{"formula": "ScSbO₃", "sg": "R3̄", "xc": "DFT-PBEsol", "electron effective mass [m_0]": 0.74}
{"formula": "B2 MnNi", "case": "under 20 GPa pressure", "xc": "rSCAN", "mean density of states in a window of roughly ±0.2 eV centred on EF [states/eV per atom]": 0.540, "mean magnitude of the group velocity on the Fermi surface [10⁵ m/s]": 4.378, "degree of spin polarisation around EF [%]": -48.53, "maximum local spin moment [Bohr magnetons]": 3.624}